DFT (r2SCAN) predicts that CuRh2Sc4 [R-3m] has a volume per atom of 18.6 A^3/atom. r2SCAN+U predicts that FeCd2BiO6 [P21/c] has a dNN(Fe–O) of 2.00 Å, a dNN(Bi–O) of 2.10 Å and a dNN(Cd–O) of 2.25 Å. hybrid DFT (HSE06) gives MgCaBaCl6 [P-31c] a computed Eg (direct) of 6.99 eV and a computed electronic band gap Eg with SOC included of 6.94 eV. DFT (r2SCAN) predicts that Sr2AuIn7 [P4mm] has a computed energy band gap of 0.00 eV. DFT (r2SCAN) predicts that Nb5TiC6 [C2/m] has a dNN(Ti–C) of 2.20 Å and a dNN(Nb–C) of 2.22 Å. DFT (r2SCAN) gives PbNiIO6 [P312] an average nickel spin moment with its induced spin polarisation included of 1 Bohr magnetons. DFT (r2SCAN) gives Ni9Y2La [R-3m] a mean atoms-in-molecules (AIM) charge on La of 1.37 e, a mean atoms-in-molecules (AIM) charge on Y of 1.53 e and a mean atoms-in-molecules (AIM) charge on Ni of -0.49 e. DFT (r2SCAN) gives TiZr2N [Immm] an imaginary dielectric function ε2 (interband only) at 3 eV of 14 and an imaginary dielectric function ε2 (interband only) at 5 eV of 7.7. DFT (r2SCAN) predicts that Ni14CrSb [P4/mmm] has a closest Ni–Ni contact distance of 2.44 Å, a dNN(Cr–Ni) of 2.52 Å and a dNN(Ni–Sb) of 2.52 Å. DFT (r2SCAN) predicts that Pu2MgCuO8 [Cmmm] has a volume per atom of 12.1 A^3/atom. DFT (r2SCAN) predicts that ordered Mg0.5Zn0.5Pt [P4/mmm] has a spectral width of the hyperbolic regime of 0.00 eV and a mean interband ε″ (800–2500 nm) of 15. DFT (r2SCAN) gives GaBa4Ge3 [Pmm2] a Ba-5d N(EF) per eV per Ba atom of 0.35, a Ga-4s N(EF) per eV per Ga atom of 0.016, a Ga-4p N(EF) per eV per Ga atom of 0.65, a Ge-4s N(EF) per eV per Ge atom of 0.009 and a Ge-4p N(EF) per eV per Ge atom of 0.11.